Relaxed structures from a DFT study of a Si vacancy near the interface of HfO2/SiO2 on Si(001)

They can include metastable forms and reference structures, such as a clean host or a free molecule. Learned potentials proposed many of the starting structures, and made any amorphous part.

A periodic cell (H8Hf66O260Si243, charge -2), relaxed in HSE06:
577
Lattice="10.8885 10.8885 0 -10.8885 10.8885 0 1.0762 -0.3654 37.9438" pbc="T T T"
O -7.933 8.319 -0.003
O -8.047 13.629 0.141
O 2.829 13.635 0.143
O -2.589 8.132 0.196
O -2.587 19.006 0.195
Si -1.442 9.281 0.279
Si -6.874 14.754 0.31
Si 4.01 14.753 0.302
Si -1.447 20.16 0.283
Si 1.586 1.745 0.44
Si 1.991 7.069 0.393
Si 4.085 9.402 0.448
Si 1.578 12.631 0.437
Si 1.972 17.969 0.409
Si -3.703 6.994 0.509
Si -6.817 9.423 0.469
Si -3.708 17.876 0.518
Si -1.727 3.583 0.638
Si -3.412 12.708 0.616
Si 7.489 12.692 0.601
Si -1.748 14.489 0.655
Si 0.227 8.165 1.561
Si 2.806 10.956 1.64
Si 0.199 19.042 1.592
Si 3.011 5.478 1.738
Si -2.429 10.921 1.73
Si 8.463 10.907 1.732
Si -8.074 10.986 1.679
Si -5.245 13.699 1.705
Si 5.648 13.68 1.669
Si 3.002 16.367 1.731
Si -2.596 5.405 1.808
Si -5.277 8.212 1.759
Si 5.612 8.205 1.768
Si -2.621 16.297 1.847
Si 0.092 2.777 1.87
Si 0.079 13.67 1.865
Si -1.122 6.811 3.007
Si -9.38 9.546 3.016
Si 1.508 9.548 3.02
Si 4.249 12.284 2.992
Si 1.544 4.176 3.089
Si -6.562 6.81 3.138
Si -3.884 9.596 3.063
Si 7.012 9.582 3.07
Si -6.65 12.334 3.055
Si 1.528 15.07 3.083
Si -1.168 17.708 3.062
Si -1.114 1.297 3.196
Si -3.979 4.118 3.16
Si 4.315 6.823 3.156
Si -1.132 12.205 3.206
Si -4.015 15.037 3.215
Si -2.552 2.715 4.434
Si 0.198 5.508 4.447
Si -7.993 8.2 4.396
Si -2.507 8.186 4.373
Si 2.888 8.211 4.418
Si 5.606 10.926 4.389
Si -5.279 10.95 4.41
Si 2.899 13.645 4.382
Si 2.915 2.836 4.478
Si -5.259 5.473 4.542
Si 8.316 8.175 4.459
Si -10.645 10.845 4.506
Si 0.229 10.857 4.504
Si -2.572 13.623 4.453
Si 0.173 16.389 4.466
Si 5.593 5.513 4.61
Si 1.592 1.384 5.796
Si -1.164 4.094 5.766
Si -3.838 6.839 5.803
Si 1.537 6.853 5.801
Si -1.185 9.521 5.798
Si 9.722 9.507 5.804
Si -6.617 9.555 5.768
Si 4.278 9.566 5.782
Si -3.948 12.306 5.811
Si 1.579 12.282 5.793
Si 6.974 12.254 5.773
Si -1.214 15.011 5.806
Si 4.241 14.969 5.803
Si 1.552 17.738 5.788
Si 4.174 4.249 5.968
Si 6.905 6.91 5.951
Si 0.205 2.734 7.13
Si -5.235 8.195 7.132
Si -2.554 10.915 7.107
Si 2.908 10.902 7.146
Si 8.357 10.892 7.111
Si 0.176 13.629 7.129
Si 5.626 13.608 7.136
Si 2.898 16.357 7.133
Si -2.494 5.454 7.16
Si 0.198 8.202 7.151
Si -7.946 10.919 7.166
Si -5.291 13.694 7.17
Si -2.574 16.37 7.196
Si 0.19 19.049 7.171
Si 2.872 5.728 7.381
Si 5.425 8.217 7.362
Si -1.175 1.363 8.464
Si -3.888 4.074 8.478
Si 1.544 4.131 8.469
Si -6.599 6.806 8.478
Si -1.118 6.801 8.518
Si 1.773 9.322 8.485
Si -9.324 9.53 8.493
Si -3.862 9.546 8.492
Si 7.013 9.556 8.475
Si -1.16 12.222 8.476
Si 4.314 12.233 8.505
Si -6.585 12.287 8.526
Si 1.553 14.99 8.482
Si -1.165 17.698 8.541
Si -4.002 15.078 8.566
Si 3.646 7.464 9.164
Si 0.267 10.755 9.721
Si 2.95 2.812 9.833
Si -5.241 5.436 9.838
Si -7.94 8.177 9.846
Si -2.506 8.164 9.848
Si 11.053 10.869 9.822
Si -2.569 13.617 9.825
Si 2.954 13.642 9.81
Si 8.346 13.587 9.842
Si 0.221 5.427 9.891
Si 5.441 5.644 9.861
Si 8.339 8.176 9.872
Si -5.196 10.915 9.851
Si 5.702 10.887 9.871
Si 0.206 16.322 9.87
Si 4.399 9.256 10.931
Si 1.829 6.783 10.957
Si 1.594 12.173 11.008
Si 1.569 1.381 11.052
Si -1.204 4.074 11.174
Si -3.891 6.805 11.186
Si 6.993 6.771 11.211
Si -6.53 9.531 11.177
Si -1.106 9.496 11.2
Si 9.702 9.526 11.246
Si -1.18 14.931 11.172
Si 4.318 14.972 11.235
Si 1.588 17.695 11.201
Si 4.352 4.102 11.27
Si -3.836 12.225 11.264
Si 7.031 12.23 11.264
Si 3.028 10.77 12.203
Si 0.177 2.647 12.413
Si 0.366 8.084 12.394
Si -7.917 10.969 12.382
Si 0.213 13.472 12.369
Si -2.548 5.445 12.542
Si -2.521 16.318 12.541
Si 2.965 5.486 12.568
Si -5.198 8.167 12.597
Si 5.716 8.17 12.594
Si -2.508 10.805 12.632
Si -5.19 13.59 12.633
Si 5.673 13.588 12.617
Si 2.976 16.382 12.577
Si 0.224 19.05 12.559
Si 8.337 10.839 12.682
Si 1.542 4.025 13.688
Si 1.707 9.536 13.653
Si -9.209 9.59 13.722
Si 1.548 14.882 13.653
Si -1.083 6.804 13.816
Si 4.266 12.087 13.774
Si -6.591 12.185 13.906
Si -1.08 12.174 13.875
Si 9.8 12.197 13.904
Si -1.14 17.675 13.906
Si -6.62 6.904 14.018
Si 4.278 6.892 13.995
Si -3.852 14.987 13.992
Si 7.01 14.98 13.982
Si -3.852 9.459 14.098
Si 7.023 9.458 14.13
Si 2.632 2.497 15.037
Si 0.045 5.163 15.02
Si 2.643 13.327 14.974
Si 0.068 16.024 15.016
Si 0.577 0.173 15.14
Si -2.157 2.958 15.147
Si 0.59 11.013 15.07
Si -2.14 13.826 15.138
Si 3.309 8.739 15.162
Si -7.586 8.763 15.186
Si -5.761 10.378 15.19
Si 5.106 10.378 15.174
Si -4.994 5.753 15.26
Si 5.877 5.752 15.273
Si -2.588 7.822 15.381
Si 8.258 7.824 15.436
O 1.581 12.223 15.542
O 1.583 1.373 15.599
O -1.065 4.09 15.643
O -1.023 14.934 15.639
O -3.755 6.725 15.689
O 7.081 6.744 15.76
H 0.806 5.796 16.121
H 0.865 16.632 16.105
O 3.087 14.125 16.334
O 3.064 3.307 16.387
O 0.345 10.2 16.484
O -2.699 13.064 16.48
O 8.182 13.08 16.49
O 0.335 21.128 16.55
O 2.532 8.636 16.648
H -5.48 10.794 16.596
H 5.341 10.87 16.563
O 5.154 5.371 16.693
O 5.18 16.296 16.69
O 2.527 19.545 16.67
O -1.942 8.067 16.895
O -1.955 18.963 16.935
Si 1.316 9.342 17.47
Si 1.314 20.245 17.506
Si 2.604 3.377 17.926
Si 2.61 14.237 17.872
O -4.398 14.403 17.91
O 6.493 14.422 17.914
O -0.835 5.913 17.996
Si -3.002 13.59 17.971
Si 7.882 13.599 17.982
O 1.094 14.85 18.026
O -0.812 16.798 17.981
O 1.087 3.982 18.072
Si -1.073 7.507 18.148
Si -5.555 15.513 18.094
Si 5.331 15.526 18.084
O 0.366 8.24 18.184
Si -1.065 18.387 18.163
O 0.37 19.129 18.203
O -1.648 3.47 18.481
O 2.674 12.779 18.543
O -1.646 14.359 18.462
O 3.845 4.195 18.609
Si -0.371 4.49 18.624
O 1.967 10.253 18.649
O -8.215 12.79 18.563
O 3.836 15.079 18.552
Si -0.357 15.365 18.598
O -8.909 10.254 18.685
O -3.374 12.372 18.946
O 7.497 12.379 18.95
O 5.954 5.548 19.28
O -4.963 5.558 19.285
Si -8.821 11.646 19.502
Si 2.061 11.636 19.478
O -1.84 7.767 19.596
O -1.832 18.629 19.612
O 0.563 1.26 19.883
O 0.557 12.139 19.865
O -4.223 10.084 19.971
O 6.673 10.079 19.974
O -0.167 4.72 20.205
Si -3.348 11.439 20.243
Si 7.54 11.439 20.242
O -0.152 15.586 20.183
O -1.763 11.131 20.481
O 9.127 11.139 20.469
Si -4.519 5.183 20.793
O 2.918 11.48 20.84
Si -4.507 16.068 20.793
O -7.961 11.488 20.86
Si -0.488 11.915 21.047
Si -0.492 1.031 21.053
O -3.076 4.538 21.092
O -3.063 15.427 21.097
Si -1.685 7.988 21.194
Si -1.675 18.87 21.205
Hf -4.893 8.797 21.279
Hf 6.003 8.792 21.282
O 5.268 15.05 21.439
O -5.612 15.051 21.442
O -4.53 6.656 21.497
O 6.367 6.652 21.496
O -0.538 8.946 21.631
O -3.828 12.113 21.624
O 7.065 12.11 21.626
O -0.533 19.839 21.627
O 3.251 5.773 21.674
O 3.247 16.663 21.674
Hf -1.176 4.469 21.806
Hf -1.157 15.356 21.792
O -0.852 2.415 21.897
O -6.737 8.243 21.892
O 4.157 8.241 21.885
O -0.845 13.3 21.891
O -1.574 6.574 22.046
O -3.04 8.548 22.01
O 7.857 8.54 22.017
O -1.556 17.459 22.059
O 2.844 3.166 22.176
Si 3.886 4.381 22.197
O 1.562 7.718 22.154
O 2.838 14.053 22.168
Si 3.879 15.269 22.194
O 1.557 18.605 22.16
O 0.169 0.289 22.337
O 0.184 11.176 22.328
Si 3.022 7.202 22.374
Si 3.017 18.09 22.378
O -5.457 10.256 22.572
O 5.436 10.251 22.571
Hf 3.119 11.939 22.745
Hf -7.764 11.941 22.766
O 0.381 4.814 23.148
Hf 0.703 9.246 23.129
O 0.386 15.698 23.145
Hf 0.7 20.138 23.134
Hf -3.314 6.635 23.306
O -8.289 9.974 23.284
O 2.604 9.975 23.277
Hf -3.309 17.517 23.306
Hf -4.312 11.748 23.512
Hf 6.575 11.748 23.511
O -6.004 12.828 23.566
O 4.876 12.82 23.558
O 1.582 1.837 23.726
O 1.588 12.723 23.726
O -4.424 5.017 23.83
O -4.421 15.903 23.833
Hf -0.454 1.559 23.946
O 3.84 4.612 23.853
O -2.04 4.878 23.944
Hf -0.45 12.446 23.94
O 3.837 15.495 23.851
O -2.035 15.761 23.946
O 3.35 7.224 24.046
O -5.007 7.613 24.045
O 5.884 7.611 24.041
O -2.482 12.879 23.999
O 8.403 12.884 24.002
O 3.349 18.108 24.049
Hf -6.44 9.203 24.121
Hf 4.45 9.204 24.121
Hf 1.839 3.846 24.177
Hf 1.839 14.731 24.179
Hf -0.47 6.046 24.724
O 0.57 7.843 24.662
O -0.25 10.63 24.733
O 10.637 10.63 24.737
Hf -0.47 16.933 24.722
O 0.569 18.732 24.665
O -2.171 7.447 24.772
O -2.17 18.333 24.773
O -4.673 10.17 24.893
O 6.217 10.169 24.893
Hf 5.043 5.931 24.994
Hf -3.388 14.506 25.016
Hf 7.495 14.508 25.017
Hf 5.039 16.817 24.993
O -7.181 11.235 25.074
O 3.709 11.228 25.08
O 0.111 3.076 25.262
O 0.112 13.96 25.26
O 1.369 5.499 25.454
O -4.318 12.58 25.519
O 6.565 12.582 25.516
O 1.369 16.386 25.453
Hf -6.357 13.089 25.702
Hf 4.527 13.084 25.696
O 2.71 3.021 25.895
O 2.708 13.91 25.898
O -5.305 14.908 25.939
O 5.578 14.907 25.936
Hf 2.154 7.329 26.013
O -7.185 8.787 26.023
O 3.706 8.785 26.024
Hf 2.153 18.217 26.014
O -4.199 6.287 26.335
O 6.69 6.288 26.337
O 3.75 6.037 26.51
O -2.281 9.781 26.516
O 8.607 9.78 26.518
O 3.749 16.926 26.512
O -1.109 6.013 26.602
O -1.105 16.903 26.602
Hf -2.59 7.593 26.775
Hf 8.3 7.591 26.775
Hf -0.362 10.444 26.791
Hf 10.526 10.443 26.793
Hf -4.062 10.665 26.751
Hf 6.826 10.662 26.751
O 1.455 0.787 26.863
O -2.909 3.77 26.913
O 1.28 9.136 26.874
Hf -7.869 10.484 26.912
Hf 3.02 10.482 26.914
O 1.456 11.675 26.865
O -2.907 14.657 26.914
O 1.28 20.025 26.876
O -0.963 1.47 27.052
O -0.962 12.358 27.054
Hf 0.934 2.725 27.165
Hf 0.934 13.612 27.166
O -6.199 11.807 27.349
O 4.688 11.81 27.35
O -4.39 8.851 27.566
O 6.497 8.851 27.567
Hf -4.383 4.936 27.902
Hf -4.381 15.822 27.901
O -0.916 7.949 28.016
O -0.915 18.838 28.017
O 1.94 6.917 28.067
O 1.938 17.804 28.069
O -0.507 3.931 28.202
O -3.634 12.048 28.182
O 7.254 12.049 28.18
O -0.507 14.82 28.203
O 2.236 3.801 28.323
O 2.235 14.69 28.326
Hf -2.02 13.403 28.388
Hf 8.868 13.403 28.386
Hf 3.378 5.483 28.499
O -2.866 6.193 28.547
O -5.984 14.593 28.48
O 4.903 14.598 28.483
Hf 3.378 16.371 28.503
O -2.864 17.079 28.545
Hf -0.935 5.876 28.748
Hf -0.932 16.764 28.748
O 5.214 6.42 28.85
O -5.675 6.422 28.851
O -8.116 9.733 28.879
O 2.772 9.732 28.881
O -0.27 10.342 28.87
O 10.619 10.342 28.872
Hf 0.828 8.526 28.98
Hf 0.83 19.414 28.981
Hf -5.299 12.786 29.211
Hf 5.587 12.787 29.208
O 0.915 1.886 29.363
Hf -5.127 8.361 29.397
Hf 5.76 8.359 29.397
O 0.912 12.774 29.365
O -3.594 14.372 29.416
O 7.294 14.372 29.413
O -5.489 10.516 29.661
O 5.399 10.516 29.659
O -7.168 12.419 29.899
O 3.719 12.42 29.899
O 0.172 6.952 30.108
O 0.173 17.841 30.111
Hf 2.347 2.992 30.212
Hf 2.345 13.88 30.213
O -1.628 12.772 30.272
O 9.262 12.773 30.269
O 2.884 5.124 30.379
O -3.518 8.247 30.383
O 7.369 8.238 30.381
O 2.884 16.013 30.382
Hf -7.288 10.391 30.533
Hf 3.602 10.392 30.534
Hf -0.005 11.388 30.59
Hf 10.886 11.389 30.589
O -1.349 4.66 30.764
O -1.347 15.55 30.765
O -6.478 8.51 30.902
O 4.412 8.511 30.904
O 0.894 9.374 30.886
O 0.899 20.263 30.887
O 5.846 13.4 31.249
O -5.041 13.401 31.252
Hf -2.965 14.148 31.412
Hf 7.922 14.148 31.407
O 1.936 0.866 31.608
O 1.933 11.753 31.607
O 1.058 3.702 31.674
O 1.059 14.591 31.678
Si 7.712 8.423 31.948
Si -0.31 4.51 31.983
Si -3.176 8.426 31.95
Si -0.309 15.4 31.984
O 3.508 3.408 32.064
O -3.824 4.938 32.094
O 3.507 14.295 32.066
O -3.821 15.826 32.1
O -1.718 7.858 32.189
Hf 0.271 7.882 32.154
O -1.717 18.747 32.188
Hf 0.271 18.772 32.156
O 2.399 7.231 32.261
O -3.418 9.966 32.346
O 7.469 9.966 32.334
O -1.013 11.005 32.286
O 9.876 11.003 32.282
O 2.399 18.12 32.265
Hf 2.516 5.206 32.473
Si -6.066 13.504 32.524
Si 4.822 13.5 32.521
Hf 2.516 16.094 32.477
O 0.353 5.83 32.617
O -3.075 12.61 32.634
O 7.813 12.61 32.628
O 0.354 16.719 32.62
O -7.687 9.859 32.702
O 3.197 9.857 32.703
O -4.38 7.604 32.762
O 6.51 7.605 32.764
Si -2.477 11.156 32.949
Si 8.41 11.154 32.94
O -6.649 12.022 32.874
O 4.237 12.018 32.87
O 4.73 5.974 32.954
Hf -6.834 7.975 32.973
Hf 4.053 7.974 32.974
Si -8.158 11.381 33.002
Si 2.727 11.379 33.001
O 4.73 16.862 32.954
O -1.116 3.612 33.096
Si -4.51 5.956 33.108
Si 6.378 5.957 33.112
O -1.117 14.5 33.096
O 0.279 8.732 33.938
O -5.472 14.21 33.862
O 5.419 14.203 33.86
O 0.274 19.621 33.941
O 1.91 0.798 34.318
O 1.905 11.689 34.315
O 2.44 5.238 34.426
O 2.449 16.129 34.432
O -3.705 5.855 34.517
O -3.709 16.747 34.524
O -2.627 10.984 34.569
O 8.257 10.979 34.558
Si -0.907 3.452 34.762
O 3.411 7.645 34.82
Si -0.909 14.344 34.762
O 3.415 18.54 34.821
O 0.616 2.894 35.097
O 0.614 13.786 35.099
O -1.638 7.472 35.246
O 3.475 2.539 35.334
O -1.269 4.923 35.307
O -2.106 13.413 35.266
O 3.475 13.421 35.331
O 8.785 13.407 35.263
O -1.268 15.816 35.302
O -1.642 18.361 35.254
Si -0.149 8.155 35.379
Si -5.79 13.691 35.398
Si 5.098 13.687 35.395
Si -0.151 19.041 35.381
Si 1.948 1.957 35.468
Si -2.416 6.075 35.498
Si 2.44 6.484 35.456
O -4.699 12.47 35.515
O 6.194 12.471 35.523
Si 1.944 12.847 35.466
Si -2.418 16.963 35.504
Si 2.443 17.379 35.458
Si 7.806 12.147 35.583
Si -3.087 12.154 35.588
O 0.93 7.005 35.719
O 0.93 17.891 35.714
O -0.099 9.229 36.618
O -5.464 14.689 36.639
O 5.414 14.692 36.633
O -0.095 20.11 36.625
O 1.866 1.257 36.919
O 2.856 5.925 36.916
O 1.857 12.149 36.917
O 2.861 16.835 36.924
O -3.047 6.023 36.985
O -3.043 16.897 36.993
O -2.765 11.721 37.093
O 8.145 11.697 37.079
H -0.186 3.619 37.238
H -5.111 9.623 37.188
H 5.807 9.61 37.178
H -0.226 14.55 37.255
O 4.08 7.908 37.901
